Within r²SCAN+rVV10, the reaction HfCp(NMe2)3 → Hf(C5H5)(NMe2)2* + NMe2* (HfCp(NMe2)3 = (cyclopentadienyl)tris(dimethylamido)hafnium) at a full inhibitor layer of methanethiol (bound by MeSH → CH3S* + ½ H2; 8.1 per nm²) on pristine W(110) (simulation cell cross-section 1.48 nm²) (remark: not checked against measurements; a surface atom is drawn up, over an unknown barrier; from a constrained structure, not a true saddle) is found to have a transition-state energy relative to the separated reactants of 5.08 eV, a barrier height measured from the adsorbed state of 5.83 eV and an inhibitor-induced shift in transition-state energy (inhibited minus uninhibited surface, each at its best site) of 8.05 eV.

Within optB88-vdW//r²SCAN+rVV10, the reaction O-[C3H9Si]* + Hf(NMe2)4 → O-Hf(NMe2)3* + [C3H9Si]NMe2 (Hf(NMe2)4 = tetrakis(dimethylamido)hafnium) at a full inhibitor layer of (dimethylamino)trimethylsilane (bound by SiMe3(NMe2) + H* → SiC3H9* + C2H7N; 0.7 per nm²) on methylated amorphous SiO2 with 2.8 Si-CH3/nm² and 1.4 OH/nm² (model of SiOCH) (simulation cell cross-section 1.45 nm²) (remark: not checked against measurements; an unconfirmed saddle; one patch of a glass that a learned potential made; the slab may have a lower form) is found to have a transition-state energy relative to the separated reactants of 0.39 eV and a barrier height measured from the adsorbed state of 1.55 eV.

Within rev-vdW-DF2//r²SCAN+rVV10, the reaction Ru(EtCp)(dmpd) → C14H19Ru* + H* (by C-H scission; Ru(EtCp)(dmpd) = (2,4-dimethylpentadienyl)(ethylcyclopentadienyl)ruthenium) at a full inhibitor layer of pyridine (bound by pyridine → pyridine*; 2.5 per nm²) on pristine Ru(0001) (simulation cell cross-section 1.57 nm²) (remark: not checked against measurements) is found to have a transition-state energy relative to the separated reactants of 1.27 eV, a barrier height measured from the adsorbed state of 2.02 eV, an inhibitor-induced shift in transition-state energy (inhibited minus uninhibited surface, each at its best site) of 2.44 eV and a reaction energy from the separated reactants to the adsorbed products of 0.78 eV.

The reaction [C5H7O2]* + Ru(C6H6)(chd) → [C5H7O2]Ru(C6H6)* + chd (Ru(C6H6)(chd) = (benzene)(1,3-cyclohexadiene)ruthenium) at a full inhibitor layer of acetylacetone (enol) (bound by Hacac + NH2* → C5H7O2* + NH3; 3.4 per nm²) on amorphous Si3N4 with 4.3 NH2 and 4.3 NH per 100 Å² of surface (simulation cell cross-section 1.16 nm²) was studied in rev-vdW-DF2//r²SCAN+rVV10 (remark: not checked against measurements; from a constrained structure, not a true saddle; its edge-sharing tetrahedra may be unusually reactive; one patch of a glass that a learned potential made; the products lie above the transition state; the slab has a lower form), where its transition-state energy relative to the separated reactants equals 2.18 eV.